Computed values

OsHoSi(101) slab in Pnma by RPBE (remark: on (101), nearest to Os and Si) → RPBE energy barrier for dissociative chemisorption of N₂(g) 0.33 eV, RPBE activation energy for N₂* dissociation 1.24 eV, DFT-RPBE transition state energy for dissociative chemisorption of N₂ 0.33 eV, dissociative chemisorption energy of N₂ with fragments on neighbouring sites at the RPBE level -1.19 eV